First-principles data

At the HISS + one-dimensional multiphonon theory with HSE06 coupling level, Hf on In's site next to a vacancy of Ga in InGaZnO4 (P2/m) (with its cations ordered, on the In site with 6 O neighbours at a mean 2.19 Å, net spin 1 μB at charge +1 and 2 μB at charge 0, in a metastable form at charge +1) (remark: may be a broken-symmetry spin state; one charge is never the lowest (negative U); the carrier changes its orbital on the way; from an extrapolated curve; near or past the s-wave limit, so it only shows fast capture; such values missed their lab check badly, and real capture can be far faster) shows a direct multiphonon capture cross-section at 300 K (hole capture at charge 0) of 9.2e-15 cm². According to r²SCAN+rVV10, P on S's site in free-standing monolayer WS2 (2H) under 2% biaxial compression (remark: depends on the cell's size; a carrier spreads over the cell; a lower bound, as the guest's own compounds aren't counted; not checked against measurements) has a formation energy when neutral (W-rich, with P from black P) of 0.96 eV and a formation energy when neutral (S-rich, with P from black P) of 2.21 eV. According to HSE06 on r²SCAN geometries, an H atom (neighbours Ga at 1.64 Å (which has 3 O), In at 2.35 Å (4 O); nearest O at 2.76 and 2.80 Å) at an O vacancy holding one H (charge +1; as H on metal; the missing O was bonded to 2 In and 1 Ga; nearest metals Ga at 1.9 Å, In at 2.3 Å, In at 2.3 Å, Zn at 3.0 Å and In at 3.7 Å) in a-InGaZnO (In:Ga:Zn = 1:2:1) (remark: such values missed their lab check, which had only other elements; a learned potential made the glass) has a quadrupole coupling C_Q of ²H of 0.061 MHz and a field-gradient asymmetry η of 0.30. At the r²SCAN ΔSCF on r²SCAN+rVV10 geometries level, a surface Hf atom (bonded to 7 O, and to N of the adsorbate; 1.8 Å below the adsorbate-free surface's top heavy atom) beside intact adsorbed NH on hydroxylated monoclinic HfO2(-111), with 2.3 terminal OH and 2.3 bridging OH per nm² (coverage 0.76 per nm²) (remark: its lab check passed, but had no case like this; its calibration, in a metal, may not carry over; less sure for a transition metal in a compound) shows a core-level Hf 4f7/2 binding energy (from the vacuum level of the adsorbate-free surface, calibrated to one measured line) of 21.44 eV. According to r2SCAN, a Zn atom (bonded to 4 O; 3.68 Å from the defect) at an O vacancy holding one H (charge +1; as H on metal; the missing O was bonded to 3 Ga; nearest metals Ga at 1.6 Å, Ga at 2.2 Å, Ga at 2.7 Å, Zn at 3.2 Å and Ga at 3.5 Å) in amorphous Ga-Zn mixed oxide with a molar Ga-to-Zn ratio of 2:1 (remark: such values missed their lab check; a learned potential made the glass; the sign means little, as η is near 1) has a quadrupole coupling C_Q of ⁶⁷Zn of -15.7 MHz and a field-gradient asymmetry η of 0.94. At the RPBE+D4 level, S diffusion along the coincidence interface of Cu(111) with two sheets of 2H-MoS2 (19:12 surface unit cells, twist angle 6.6°, in-plane strain in MoS₂ of -0.2% and -0.2%) (remark: the same calculation in r2SCAN missed its lab check; an idealized interface) shows an activation energy including any defect formation (along [-101]) of 1.32 eV, an activation energy including any defect formation (along [1-21]) of 1.32 eV, an activation energy in the easiest direction minus the bulk's of -0.74 eV and an activation energy in the easiest direction minus the bulk's, plus the segregation energy of -1.66 eV. At the optB86b-vdW on r²SCAN geometries level, Zr on Si's site in Mo3Si (Pm-3n) (rich limits set by the pure elements or spontaneous vacancies, ignoring other compounds) (remark: not checked against measurements) shows a solution energy (Mo-rich, Zr from bulk Zr) of 1.22 eV and a solution energy (Si-rich, Zr from bulk Zr) of 2.44 eV. At the HSE06 level, the Na_Mg-N_O complex in rock-salt MgO (charge +1, spin 1/2, about Cs symmetry, nucleus: O with 6 Mg at 2.09 to 2.17 Å, 2.7 Å from the atom with the most spin, mean of 2 alike) (remark: this charge is never the stable one) shows an isotropic ¹⁷O hyperfine coupling a of -4.55 MHz, an axial ¹⁷O hyperfine coupling b (A∥ = a + 2b) of -4.80 MHz, a net spin on the atom (in its Voronoi cell) of 0.026 electrons, a net s spin on the atom (in its PAW sphere) of 0.001 electrons and a net p spin on the atom (in its PAW sphere) of 0.022 electrons. According to harmonic transition-state theory on optB88-vdW//rev-vdW-DF2, the formation of Si* and Me-amd* from SiN(C(CH₃)(NCH₃))(CH₃)* on the (0001) facet of Co (Me-amd: N,N'-dimethylacetamidinate) (remark: the same calculation in rev-vdW-DF2 missed its lab check on barriers) has a log10 of the forward rate constant in s⁻¹ (200 °C) of 10.2, a log10 of the forward rate constant in s⁻¹ (300 °C) of 10.6, a log10 of the forward rate constant in s⁻¹ (400 °C) of 10.9 and a log10 of the backward rate constant in s⁻¹ (300 °C, per site at unit coverages) of 10.6. According to ωB97M-V/SMD//B3LYP-D4, the second transition state in the aqueous cleavage of the Ti-O bond of Ti(OH)3-OTi(OH)3 (a cluster model of TiO2) by HO2⁻ (keeping its O-O bond) (3 further explicit waters, etchant at 1 mol/L, a path on which the metal first binds the new group; at this point: H transfer) has a Ti-O Wiberg bond order (bond to the leaving group) of 1.21. At the HSE06 level, Ru on In's site in zinc-blende InSb (F-43m) (remark: an unsure finite-size correction; unreliable, as a larger cell changes the relaxation energy greatly; this method missed its lab check on levels) shows a relaxation energy (hole capture at charge 0) of 0.17 eV and a mean phonon energy (hole capture at charge 0) of 15 meV. At the RPBE-D3//r²SCAN+rVV10 level, O₂ adsorption complex on hydroxylated α-Al₂O₃(11̄02) (4.1 terminal OH/nm², 4.1 bridging OH/nm²) (undissociated, 0.82 molecules/nm²) (remark: not checked against measurements) shows an adsorption energy (negative if bound) of -0.06 eV.